{"compound": "substitutional nitrogen impurity (N_O) in amorphous InGaZnO4", "system": "O site originally coordinated by Ga (1.89 Å), two Zn (2.07 and 2.15 Å) and In (2.13 Å)", "method": "HISS", "remark": "a learned potential made the glass; not checked against measurements, and a related check on crystals missed; one site in one model", "ΔE_rxn of O vacancy filling (½N2 reference, charge 0 → -1, E_F = E_C, negative when favored) [eV]": 0.32, "ΔE_rxn of O vacancy filling (½N2 reference, charge +2 → -1, E_F = E_C, negative when favored) [eV]": -0.08}